With HISS, we obtain for GdAgO [P4/nmm, No. 129] a calculated band gap of 0.0 eV.